DFT results

Crystal; Symmetry; Functional; γ_surf [J/m²]
ordered Cd₀.₆Zn₀.₄Te₀.₂Se₀.₈(152) surface; No. 44; r²SCAN+rVV10; 0.44
Y₂Ir₃Si₅(010) surface; No. 72; DFT-LDA; 1.70